DFT results

1. a Si dangling bond (backed by two O and one Si) with B in place of the Si near the interface of SiO2 on Si0.75Ge0.25(110) strained to Si, 1.4 Å into the amorphous SiO2 from interface 1: r²SCAN (remark: one site in one model; shallow levels aren't counted) stable charge state q for EF anywhere in the Si0.75Ge0.25 band gap 0.00 e